1. single Mn adatom on the Ti(0001) surface: DFT (PBEsol) (remark: the program warned about an electronic state; functionals disagree on its spin) d$_{TS}$(ad–Ti), shortest, lowest-barrier hop 2.56 Å, adatom z coordinate at the saddle point of the easiest hop, with the clean surface's topmost atom at z = 0 1.91 Å, abs(μ$_{spin}$) on the adatom (Hirshfeld, easiest-hop saddle) 3.85 μB